Simulation summary

HSE06 ΔSCF gives an O atom (bonded to 1 H at 0.96 Å, 1 Al at 1.88 Å and 1 Ga at 1.97 Å; bonded to the added H; 0.4 Å into the amorphous Al2O3 from the interface) at an O vacancy with added 2 H (charge +2; 0.9 Å into the amorphous InGa3Zn2O8 from the interface) in a stack of non-crystalline Al2O3 layer over a non-crystalline InGa3Zn2O8 underlayer (remark: atoms' shifts narrowly missed their lab check; one small model of the interface; includes a wider rearrangement of the stack; includes this model's interface dipole) an O 1s core-level shift with respect to the mean binding energy in the interior of a-InGa3Zn2O8 without the defect of 0.92 eV.